Computed values

ThOBr2 (P21/m); r2SCAN meta-GGA; mass density 6.16 g/cm3; energy relative to the most stable decomposition products -38 meV atom⁻¹; energy of cohesion 5.72 eV atom⁻¹
TiAl2Si (I4/mmm); DFT (PBEsol); mass density 3.67 g/cm3; density of states at the Fermi level 0.52 per eV per atom
SrCaSi (strontium calcium silicide) (Pnma); r2SCAN meta-GGA; mass density 2.85 g/cm3; energy relative to the most stable decomposition products -19 meV atom⁻¹; energy of cohesion 3.40 eV atom⁻¹
intermetallic CoPtBe2 (Fm-3m); r2SCAN meta-GGA; mass density 11.23 g/cm3; energy relative to the most stable decomposition products -50 meV atom⁻¹; energy of cohesion 5.06 eV atom⁻¹; density of states at the Fermi level 0.22 per eV per atom
AlCl3O3 (P63/m); r2SCAN+D4; mass density 2.20 g/cm3; energy relative to the most stable decomposition products 270 meV atom⁻¹
intermetallic SrMgIn8 (P4/m); r2SCAN meta-GGA; mass density 6.42 g/cm3; energy relative to the most stable decomposition products 67 meV atom⁻¹; energy of cohesion 2.44 eV atom⁻¹; density of states at the Fermi level 0.45 per eV per atom
Ga2SnI4 (C2/m); r2SCAN+rVV10; mass density 5.07 g/cm3; energy of cohesion 2.58 eV atom⁻¹
AcAsS (Pnma); r2SCAN+D4; mass density 7.15 g/cm3; density of states at the Fermi level 0.003 per eV per atom
NaCaBO3 (C2/m); r2SCAN meta-GGA; mass density 2.74 g/cm3; energy relative to the most stable decomposition products 47 meV atom⁻¹; energy of cohesion 5.71 eV atom⁻¹
Ta2Se (P4/nmm); vdW-DF3-opt2; mass density 12.98 g/cm3; energy relative to the most stable decomposition products -9 meV atom⁻¹; density of states at the Fermi level 0.67 per eV per atom
Sr4MgRe2O12 (strontium magnesium rhenium oxide) (R-3m); r2SCAN meta-GGA; mass density 6.58 g/cm3; energy of cohesion 5.72 eV atom⁻¹
PdBiAs (P213); r2SCAN+rVV10; mass density 10.00 g/cm3; energy of cohesion 3.60 eV atom⁻¹; density of states at the Fermi level 0.322 per eV per atom
RbNaZnTe2 (rubidium sodium zinc telluride) (C2/m); r2SCAN meta-GGA; mass density 3.77 g/cm3; energy relative to the most stable decomposition products 48 meV atom⁻¹; energy of cohesion 2.50 eV atom⁻¹
SnP2S6 (R3); r2SCAN meta-GGA; mass density 2.87 g/cm3; energy relative to the most stable decomposition products -39 meV atom⁻¹; energy of cohesion 3.45 eV atom⁻¹
neodymium vanadate (P21/c); r2SCAN meta-GGA; mass density 5.37 g/cm3
Y2Tl2C (yttrium thallium carbide) (P-3m1); r2SCAN+rVV10; mass density 8.57 g/cm3; energy relative to the most stable decomposition products 21 meV atom⁻¹; energy of cohesion 4.68 eV atom⁻¹; density of states at the Fermi level 0.49 per eV per atom
CsInO2 (cesium indium oxide) (Pna21); r2SCAN meta-GGA; mass density 5.42 g/cm3; energy relative to the most stable decomposition products 9 meV atom⁻¹; energy of cohesion 3.86 eV atom⁻¹
KLiNb2O6 (potassium lithium niobium oxide) (R3); r2SCAN meta-GGA; mass density 4.34 g/cm3; energy of cohesion 5.96 eV atom⁻¹
HIO (Pnma); r2SCAN+D4; mass density 3.71 g/cm3
LiSr2PdH6 (lithium strontium palladium hydride) (P4/mmm); r2SCAN meta-GGA; mass density 4.34 g/cm3; energy relative to the most stable decomposition products 33 meV atom⁻¹; energy of cohesion 2.89 eV atom⁻¹; density of states at the Fermi level 0.16 per eV per atom
Heusler Ir2MnAl (Fm-3m); r2SCAN meta-GGA; mass density 14.11 g/cm3; energy relative to the most stable decomposition products 18 meV atom⁻¹; energy of cohesion 6.02 eV atom⁻¹; density of states at the Fermi level 0.44 per eV per atom
Cu6P2S (I4/mmm); r2SCAN meta-GGA; mass density 6.38 g/cm3; energy relative to the most stable decomposition products 27 meV atom⁻¹; energy of cohesion 3.81 eV atom⁻¹; density of states at the Fermi level 0.35 per eV per atom
CsSn2Cl5 (cesium tin chloride) (I4/mcm); r2SCAN+rVV10; mass density 3.79 g/cm3; energy relative to the most stable decomposition products -12 meV atom⁻¹; energy of cohesion 3.33 eV atom⁻¹
LaAlTeO6 (P312); r2SCAN meta-GGA; mass density 5.54 g/cm3; energy relative to the most stable decomposition products -26 meV atom⁻¹; energy of cohesion 5.57 eV atom⁻¹
YAl2C2 (yttrium aluminum carbide) (P-3m1); r2SCAN meta-GGA; mass density 4.34 g/cm3; energy relative to the most stable decomposition products 41 meV atom⁻¹; density of states at the Fermi level 0.19 per eV per atom
Li2CaHfF8 (I-4); r2SCAN meta-GGA; mass density 4.69 g/cm3; energy relative to the most stable decomposition products -14 meV atom⁻¹; energy of cohesion 5.41 eV atom⁻¹
Cs2TiAs2 (cesium titanium arsenide) (Ibam); r2SCAN+rVV10; mass density 4.20 g/cm3; energy relative to the most stable decomposition products -67 meV atom⁻¹; energy of cohesion 3.35 eV atom⁻¹
Ca2MgN2 (calcium magnesium nitride) (Cmc21); r2SCAN meta-GGA; mass density 2.98 g/cm3; energy relative to the most stable decomposition products 58 meV atom⁻¹; energy of cohesion 4.00 eV atom⁻¹
Hf3SnC (hafnium tin carbide) (Pm-3m); DFT (PBEsol); mass density 12.38 g/cm3; density of states at the Fermi level 0.70 per eV per atom
KLiZnS2 (I-4m2); r2SCAN meta-GGA; mass density 2.84 g/cm3; energy relative to the most stable decomposition products -30 meV atom⁻¹; energy of cohesion 3.28 eV atom⁻¹
NaNbN2 (sodium niobium nitride) (Cm); r2SCAN+rVV10; mass density 5.00 g/cm3; energy of cohesion 5.41 eV atom⁻¹
BaCu2Se2 (barium copper selenide) (I4/mmm); r2SCAN meta-GGA; mass density 6.52 g/cm3; energy relative to the most stable decomposition products 28 meV atom⁻¹; energy of cohesion 4.00 eV atom⁻¹